Compound & Space group & Case & Functional & Remark & Result \\
\hline
α-Al2O3 & R-3c & Pd at the Al position (Pd_{Al}), charge 0, spin 1/2, about C1 symmetry, nucleus: O with 3 Al at 1.87 to 2.02 Å and 1 Pd at 2.01 Å, 2.01 Å from the atom with the most spin, mean of 3 alike & HSE06 & - & atomic p spin population ρp (PAW sphere) 0.018 electrons \\
Si2Cl6 on Si-terminated CoSi2(111) with 16.1 preadsorbed Si atoms per nm² & - & surface cell area 1.12 nm² & rev-vdW-DF2 & this method missed its lab check on clean surfaces & adsorption energy ΔE_ads (exothermic negative) -0.48 eV; ΔE_ads relative to the clean surface (positive = weaker adsorption) 0.02 eV \\
interfacial P in the Ir(111)/N-TaN(0001) coincidence interface (N-terminated TaN, WC structure type) & - & substituting on the most compressed Ir site, one solute atom per 1.02 nm², matched at 16:13 surface cells, rotated by 13.9°, TaN strained by 2.7% and 2.7% & r2SCAN & not checked against measurements; an idealized interface, with no sites tried inside the TaN & energy change on moving the solute from a substitutional site in bulk Ir to the segregation site -1.55 eV \\
amorphous indium gallium oxide with an atomic In:Ga ratio of 2:1 & - & O atom (bonded to 1 In and 2 Ga; 3.07 Å from the defect) at an O vacancy (charge 0; the missing O was bonded to 2 In and 2 Ga; nearest metals Ga at 1.6 Å, In at 2.1 Å, Ga at 2.2 Å, In at 2.4 Å and Ga at 3.4 Å) & LAK on r²SCAN geometries & such values missed their lab check; a learned potential made the glass; the structure isn't a minimum in HSE06 & electric quadrupole coupling constant C_Q of the O-17 nucleus 4.61 MHz \\
tetragonal Al3Hf & I4/mmm & suspended (101)-oriented film, 0.45 nm in thickness,, D0_22, 5-layer slab, both surfaces Al-terminated, cleavage plane 0.90 Å above the next Al plane & r2SCAN & this method missed its lab check on elements' work functions & work function 4.03 eV \\
amorphous mixed oxide of indium, gallium and zinc in the atomic proportions 2:3:1 & - & O atom (bonded to 2 In and 1 Ga; 3.50 Å from the defect) at interstitial H (charge +1; as a hydroxyl; nearest metals Ga at 2.6 Å, Ga at 2.6 Å, In at 2.7 Å, Zn at 2.8 Å and Ga at 2.8 Å) & LAK on r²SCAN geometries & such values missed their lab check; a learned potential made the glass; includes a lasting rearrangement of the glass & electric quadrupole coupling constant C_Q of the O-17 nucleus 5.32 MHz \\
clean Ge(100)-p(2×2) with buckled dimers & - & surface Ge atom (bonded to 3 Ge, and to C of the adsorbate; 0.4 Å below the adsorbate-free surface's top heavy atom) beside the adsorbed product of the step InMe3 → InMe2* + Me*, 0.78 nm⁻² coverage & r²SCAN ΔSCF on r²SCAN+rVV10 geometries & its lab check passed, but had no case like this; a 3p hole stands in for the 3d one; the product may have lower forms & Ge 3d5/2 binding energy (referenced to the vacuum level of the adsorbate-free surface, calibrated to one measured line) 33.86 eV; XPS chemical shift of Ge 3d5/2 from the substrate component 0.06 eV; initial-state contribution to the substrate-referenced germanium 3d5/2 binding-energy shift -0.09 eV; core-hole screening contribution to the Ge 3d5/2 BE shift relative to the substrate signal 0.15 eV \\
zinc-blende GaAs & F-43m & As vacancy neighboring C at the As position (V_{As}–C_{As}), charge +1, spin 1/2, about Cs symmetry, nucleus: Ga with 4 As at 2.45 to 2.48 Å, 4.0 Å from the atom with the most spin, mean of 2 alike & PBEsol on HSE06 geometries & this charge is never the stable one & site spin magnetisation (Voronoi-cell integration) 0.014 electrons \\
hydroxylated monoclinic ZrO2(-111), with 4.5 bridging OH per nm² & - & C atom (bonded to 3 H and C; C-C 1.54 Å; one of 2 alike) of intact adsorbed AlEt3, coverage 0.75 per nm² & HSE06 ΔSCF on r²SCAN+rVV10 geometries & not checked against measurements; a bond of the surface opens & C 1s binding energy shift relative to C bonded to 3 H and C in gas-phase AlEt3 -1.26 eV \\
transition state of the gas-phase oxidative addition Ir(EtCp)(CO) + CH3CH2I → Ir(C2H5)(EtCp)I(CO) & - & singlet pathway & ωB97X-D3(BJ) & - & C-I distance (breaking bond) 2.42 Å; MBO of the breaking C–I bond 0.70; length of the forming Ir–C bond 2.77 Å; Mayer bond order of the forming Ir-C bond 0.24; length of the forming Ir–I bond 2.64 Å; Mayer bond order of the forming Ir-I bond 0.56 \\
wurtzite GaN & - & interstitial F neighboring Be at the Ga position (F_{i}–Be_{Ga}), charge -1, Cs symmetry, local vibrational mode: the highest of 7, shared by the defect's Be and F & HSE06 at r²SCAN's lattice & - & harmonic wavenumber 835 cm⁻¹ \\
(0001)-oriented hexagonal La2O3 with a hydroxylated surface carrying 10.0 OH sites per nm² & - & C atom (in C2H5Zn; bonded to 2 H, C and Zn) of the adsorbed product of the step O-H* + ZnEt2 → O-ZnEt* + C2H6, 0.83 nm⁻² coverage & HSE06 ΔSCF on r²SCAN+rVV10 geometries & its lab check passed, but had no case like this; one of several forms of this termination; the surface is metastable, as it has a lower form; the product may have lower forms; a little less sure, as it converged slowly & C 1s binding energy (referenced to the vacuum level of the adsorbate-free surface, calibrated to one measured line) 287.48 eV \\